First-principles data

Compound; Space group; Theory; Result; lab value
PdCu4Zn2; I4/mmm, no. 139; r2SCAN meta-GGA; "calculated density 9.36 g/cm3; cohesive energy per atom 3.41 eV atom⁻¹; DOS(E_F) 0.262 per eV per atom"; -
Li2WO3(TeO3); P31c, no. 159; r²SCAN+rVV10; "calculated density 5.77 g/cm3; energy above the convex hull of competing phases 56 meV per atom; cohesive energy per atom 5.11 eV atom⁻¹"; Li2WO3(TeO3) (P21/c): density = 5.729 g/cm³ (calculated from unit cell)